r2SCAN predicts that the (11-20) surface of V3Mn3Si2 (R3m) has a surface energy of 2.20 J/m2.

r2SCAN+rVV10 gives the (12-32) surface of TlSbF6 (R-3) a surface energy of 0.26 J/m2.

r2SCAN gives Sr5Ga3 (I4/mcm) a largest atomic moment of 0.21 μB, a magnetisation of 0.02 T, a size of the spin polarisation at Fermi level of 46 % and a lead of parallel spins over the best other order of 13 meV per magnetic atom.

r2SCAN+rVV10 gives the (010) surface of Sc2NiS (Cmcm) (no spin) a surface energy of 0.75 J/m2.

HSE06 gives Lu4Al2O9 (P21/c) a calculated band gap of 5.77 eV.

G0W0 from PBEsol predicts that hexagonal Mn3Ge has a lifetime of electrons at 2 eV by G0W0 from PBEsol of 2.0 fs, an inelastic mean free path of electrons at 2 eV by G0W0 from PBEsol of 0.5 nm, an inelastic mean free path of electrons at 5 eV by G0W0 from PBEsol of 0.7 nm, a lifetime of holes at 2 eV by G0W0 from PBEsol of 3.1 fs, an inelastic mean free path of holes at 2 eV by G0W0 from PBEsol of 0.5 nm and a ratio of majority to minority electrons' paths at 2 eV by G0W0 from PBEsol of 1.9.

r2SCAN+U gives the (110) surface of NiNb2O6 (C2/c) an ionization energy of 8.53 eV.

r2SCAN+U gives BaMnP2O7 (P2_1/c) a volume of 14.1 Å³/atom.

r2SCAN+rVV10 gives RbNb6Se8 (P-3) a net magnetic moment of 0.00 μB/atom.

rev-vdW-DF2 gives NbW5 (Cmmm) a density of 17.32 g/cm³, an energy above competing phases of -1 meV/atom and a states at Fermi level of 0.40 per eV per atom.

Boltzmann equation in r2SCAN predicts that KAlSb4 (Pnma) has a share of the lattice thermal conductivity that is tunnelling between modes at 300 K by the Boltzmann equation in r2SCAN of 5.52 %, a ratio of the best direction's lattice thermal conductivity to the worst's at 300 K by the Boltzmann equation in r2SCAN of 4.43, a lattice thermal conductivity in its worst direction at 300 K by the Boltzmann equation in r2SCAN of 0.66 W/(m K), a mean width of the phonons, as a share of their frequency, at 300 K by the Boltzmann equation in r2SCAN of 1.56 % and a mean lattice thermal conductivity at 300 K by the Boltzmann equation in r2SCAN of 1.42 W/(m K).

HSE06, with r2SCAN's spin-orbit correction gives KCuZrS3 (Cmcm) a calculated band gap in the photodiode of 1.46 eV.